DFT results

CuAgAs2S2 (Pmc21), 1/1 SL
functional: PET-OMAD-S (machine-learned potential)
formation energy per atom: -0.11 eV/atom

RhPb2 (Cmce)
functional: DFT-LDA
remark: doubtful: it includes the strain energy of another functional's geometry
formation energy per atom: -0.08 eV/atom

Al2AsP (P-3m1), 2/2 SL
functional: LAK
formation energy per atom: -0.24 eV/atom

γ′-Cu3Al
functional: HSE06 hybrid DFT
formation energy per atom: -0.20 eV/atom
experiment: Cu3Al (phase not stated): formation enthalpy -16.8 kcal/mol (298 K)

CuAgAlFeS4 (P2), 2 + 2 superlattice
functional: DFT (PBEsol)
remark: not the ground state
formation energy per atom: -0.49 eV/atom

Mg3ZnSe2Te2 (Pmm2)
functional: DFT (PBEsol)
formation energy per atom: -0.87 eV/atom

La2Ni2SnSiN2 (P4mm), 1/1 SL
functional: DFT-LDA
remark: doubtful: it includes the strain energy of another functional's geometry
formation energy per atom: -1.07 eV/atom

Sc2HfTiRu2Co2 (P4mm), 1/1 SL
functional: SevenNet-l3i5 (machine-learned potential)
formation energy per atom: -0.59 eV/atom

Rb2Pb2AsBi (P3m1)
functional: vdW-DF
formation energy per atom: -0.41 eV/atom

AlGaSSe2 (Imm2), 1/1 SL
functional: HSE06 hybrid DFT
formation energy per atom: -0.87 eV/atom

Co4LiGaGe2 (P4/nmm), 2/2 SL
functional: optPBE-vdW
formation energy per atom: -0.18 eV/atom

BaCuAs (Cmcm)
functional: DFT (PBEsol)
formation energy per atom: -0.69 eV/atom

chalcopyrite MgGeSb2
functional: HSE06 hybrid DFT
formation energy per atom: -0.13 eV/atom

Mn2FeGe3 (Cmmm)
functional: r2SCAN meta-GGA
remark: doubtful: it includes the strain energy of another functional's geometry
formation energy per atom: -0.08 eV/atom

Mn3Fe3Co2 (Pmm2), 1/1 SL
functional: DFT (PBEsol)
formation energy per atom: -0.07 eV/atom

WPtAl (P4/nmm)
functional: r2SCAN meta-GGA
formation energy per atom: -0.34 eV/atom